## K2TlNpCl6 (P21/c)
r2SCAN+rVV10 results
calculated band-gap energy: 1.85 eV

## RhPtCuSn (F-43m)
hybrid DFT (HSE06) results
calculated band-gap energy: 0.00 eV

## VW2Te2Se4 (P3m1)
hybrid DFT (HSE06) results
calculated band-gap energy: 0.37 eV

## Mg4Se3S (Pm-3m)
GW (G0W0 from r2SCAN) results
calculated band-gap energy: 3.73 eV

## K2TiF8 (C2/m, monoclinic)
hybrid DFT (HSE06) results
calculated band-gap energy: 5.82 eV

## TlPmGeS4 (P21/m, monoclinic)
hybrid DFT (HSE06) results
remark: 4f levels left out
calculated band-gap energy: 2.85 eV

## SbH2Cl6 (C2/c, monoclinic)
hybrid DFT (HSE06) results
calculated band-gap energy: 0.90 eV

## CoZrBr6 (C2/c, monoclinic)
hybrid DFT (HSE06) results
calculated band-gap energy: 3.50 eV

## MgNi2Sn2 (Pmmn)
DFT (r2SCAN) results
calculated band-gap energy: 0.00 eV

## Pr3Ni13B2 (P6/mmm, hexagonal)
DFT (r2SCAN) results
remark: 4f levels left out
calculated band-gap energy: 0.00 eV

## RhPd3Pt2 (P4/mmm, tetragonal)
DFT (r2SCAN) results
calculated band-gap energy: 0.00 eV

## K2AcIrO6 (C2/m, monoclinic)
DFT (r2SCAN) results
calculated band-gap energy: 0.00 eV